Cs2RbLaF6 (Fm-3m) by mBJ (remark: doubtful) → hole effective mass mh* harmonically averaged over directions 2.886 m0
orthorhombic chlorogermane (Cmc2_1, no. 36), under 1 GPa by GLLB-SC (remark: doubtful) → hole effective mass mh* harmonically averaged over directions 1.454 m0
triclinic C16H4F10N4 (P-1, no. 2), under 4 GPa by HSE06+D3(BJ) (remark: doubtful) → hole effective mass mh* harmonically averaged over directions 3.123 m0
rhombohedral CsRbSn2O3 (R-3m, no. 166), shear strain of +2.4% between the [1-100] and [0001] directions by r²SCAN → hole effective mass mh* harmonically averaged over directions 0.263 m0, strain energy per atom 0.704 meV atom⁻¹, σ_shear 0.368 GPa
monoclinic K4AuCuAsP (Cm, no. 8) by GGA-PBEsol → hole effective mass mh* harmonically averaged over directions 1.670 m0
CSe2 (Pnma) by r2SCAN+D3(BJ) → hole effective mass mh* harmonically averaged over directions 1.147 m0
trigonal ordered MgS0.125Se0.875 (P3m1, no. 156), under biaxial strain of -4.5% in the (0001) plane by vdW-DF-C09 → hole effective mass mh* harmonically averaged over directions 0.654 m0
In2CS (P-4m2) by r²SCAN → hole effective mass mh* harmonically averaged over directions 0.206 m0
tetragonal ordered Sr0.5Ca0.5S2 (P4/nbm, no. 125) by GGA-PBEsol → hole effective mass mh* harmonically averaged over directions 0.464 m0, modulus of rigidity (Hill average) 34.62 GPa, Young's modulus E in the Hill approximation 86.65 GPa, elastic constant C11 95.99 GPa, elastic constant C12 60.87 GPa
triclinic C6H8O4 (P1, no. 1) by rVV10 (remark: doubtful) → hole effective mass mh* harmonically averaged over directions 4.840 m0
C28H30O2S2 (P-1), at 4 GPa by SCC-DFTB+LJ (tight binding) (remark: doubtful) → hole effective mass mh* harmonically averaged over directions 3.756 m0
thoreaulite (Ta2SnO6), under 5 GPa by GGA-PBEsol → hole effective mass mh* harmonically averaged over directions 1.046 m0
orthorhombic barium metasilicate (P2_12_12_1, no. 19) by GGA-PBEsol → hole effective mass mh* harmonically averaged over directions 4.424 m0
orthorhombic Sc2TiO5 (Cmcm, no. 63) by GGA-PBEsol → hole effective mass mh* harmonically averaged over directions 1.372 m0
monoclinic CaGe4O9 (C2, no. 5), under biaxial strain of +1% in the (010) plane by r²SCAN (remark: doubtful) → hole effective mass mh* harmonically averaged over directions 7.005 m0
rhombohedral bismuth ferrite, under biaxial strain of -1% in the (11-20) plane by HSE (remark: doubtful) → hole effective mass mh* harmonically averaged over directions 1.720 m0
monoclinic Zn2Si2P3Sb (C2, no. 5), keeping the Zn2Si2As3Sb lattice by mTASK → hole effective mass mh* harmonically averaged over directions 0.259 m0
monoclinic selenium (C2/c, no. 15) by rev-vdW-DF2 → hole effective mass mh* harmonically averaged over directions 0.926 m0 [measured: Se (trigonal, P3121): hole mass 1.4 m_e (density-of-states)]
triclinic C18H4I4N4S4 (P-1, no. 2) by MS1 → hole effective mass mh* harmonically averaged over directions 4.274 m0
trigonal W3Se2Te4 (P3m1, no. 156), [1-100] axis strained by +1.6%, remaining dimensions unchanged by SCAN (remark: doubtful: the gap is so narrow that the bands may be inverted) → hole effective mass mh* harmonically averaged over directions 0.581 m0
monoclinic Mg2Be2Zn3S7 (Cm, no. 8) by GGA-PBEsol → hole effective mass mh* harmonically averaged over directions 0.557 m0
tetragonal calcium thioaluminate (I422, no. 97) by HSEsol (remark: doubtful) → hole effective mass mh* harmonically averaged over directions 1.020 m0
3R-silver gallium oxide, under biaxial strain of +1.5% in the (0001) plane by GGA-PBEsol → hole effective mass mh* harmonically averaged over directions 0.779 m0, strain energy per atom 4.480 meV atom⁻¹, mean in-plane normal stress in the tension-positive convention 4.217 GPa
palmierite-type strontium orthovanadate, under biaxial strain of -1.5% in the (0001) plane by r2SCAN-L (remark: doubtful) → hole effective mass mh* harmonically averaged over directions 2.238 m0